Calculated properties

According to r²SCAN + transition-state theory, interstitial Cl in amorphous Ga-Zn oxide (Ga:Zn = 2:1) (mean over sites) (remark: a learned potential made the glass; not checked against measurements; a lower hop is often missed; one hop doesn't show how mobile it is) has a log10 Γ for the lowest-barrier hop of Cl to another site, Γ in s⁻¹, q = -1, 100 °C of -4.6, a log10 Γ for the lowest-barrier hop of Cl to another site, Γ in s⁻¹, q = -1, 250 °C of 0.3 and a log10 Γ for the lowest-barrier hop of Cl to another site, Γ in s⁻¹, q = -1, 400 °C of 3.0.
At the HSE06 + transition-state theory with r²SCAN prefactors level, interstitial molecular N2 in amorphous In-Ga-Zn-O with In:Ga:Zn of 4:1:1 (mean over sites beside voids) (remark: a learned potential made the glass; not checked against measurements; a lower hop is often missed; one hop doesn't show how mobile it is) shows a log10(Γ/s⁻¹) for N2 site-to-site hopping via the lowest barrier, q = 0, T = 100 °C of -13.5, a log10(Γ/s⁻¹) for N2 site-to-site hopping via the lowest barrier, q = 0, T = 250 °C of -6.1 and a log10(Γ/s⁻¹) for N2 site-to-site hopping via the lowest barrier, q = 0, T = 400 °C of -1.9.
According to DD-PBE0 + transition-state theory with r²SCAN prefactors, (N2)_i in a-InGaZnO4 (mean over sites beside voids) (remark: a learned potential made the glass; not checked against measurements; a lower hop is often missed; one hop doesn't show how mobile it is) has a log10(Γ/s⁻¹) for N2 site-to-site hopping via the lowest barrier, q = 0, T = 100 °C of -10.5, a log10(Γ/s⁻¹) for N2 site-to-site hopping via the lowest barrier, q = 0, T = 250 °C of -4.0 and a log10(Γ/s⁻¹) for N2 site-to-site hopping via the lowest barrier, q = 0, T = 400 °C of -0.4.
According to HSE06 + transition-state theory with r²SCAN prefactors, the H_i defect in amorphous In-Ga-Sn-Zn oxide (In:Ga:Sn:Zn = 2:1:1:2) (mean over sites) (remark: a learned potential made the glass; not checked against measurements; only 9 of 18 sites gave a value; in r2SCAN it would probably ionise first at some sites; a larger cell would probably lower r2SCAN's barrier at most sites) has an order of magnitude (log10) of the per-second rate of the lowest-barrier hop from H on metal to hydroxyl at 100 °C, charge -1 of -1.1, an order of magnitude (log10) of the per-second rate of the lowest-barrier hop from H on metal to hydroxyl at 250 °C, charge -1 of 3.0 and an order of magnitude (log10) of the per-second rate of the lowest-barrier hop from H on metal to hydroxyl at 400 °C, charge -1 of 5.3.
According to HSE06 + transition-state theory with r²SCAN prefactors, interstitial H in amorphous Al-Sn-Zn-O with an Al:Sn:Zn atomic ratio of 1:2:4 (mean over sites) (remark: a learned potential made the glass; not checked against measurements; in r2SCAN it would probably ionise first at some sites; leaves out hops that are too fast for the theory, which lowers the mean) has a lg(k/s⁻¹) for the lowest-barrier H jump from metal to metal at 100 °C in charge state -1 of 2.6, a lg(k/s⁻¹) for the lowest-barrier H jump from metal to metal at 250 °C in charge state -1 of 5.6 and a lg(k/s⁻¹) for the lowest-barrier H jump from metal to metal at 400 °C in charge state -1 of 7.3.
According to DD-PBE0 + transition-state theory with r²SCAN prefactors, H_O in a-InHfO (In:Hf = 5:1) (mean over sites) (remark: a learned potential made the glass; not checked against measurements; in r2SCAN it would probably ionise first at some sites) has a lg(k/s⁻¹) for the lowest-barrier H jump from metal to metal at 100 °C in charge state +1 of -3.7, a lg(k/s⁻¹) for the lowest-barrier H jump from metal to metal at 250 °C in charge state +1 of 1.0 and a lg(k/s⁻¹) for the lowest-barrier H jump from metal to metal at 400 °C in charge state +1 of 3.5.
According to DD-PBE0 + transition-state theory with r²SCAN prefactors, a molecule of N2 occupying an interstice in an amorphous oxide of In and Ga in the atomic ratio 2:1 (mean over sites beside voids) (remark: a learned potential made the glass; not checked against measurements; a lower hop is often missed; one hop doesn't show how mobile it is) has a log10(Γ/s⁻¹) for N2 site-to-site hopping via the lowest barrier, q = 0, T = 100 °C of -17.0, a log10(Γ/s⁻¹) for N2 site-to-site hopping via the lowest barrier, q = 0, T = 250 °C of -8.6 and a log10(Γ/s⁻¹) for N2 site-to-site hopping via the lowest barrier, q = 0, T = 400 °C of -3.9.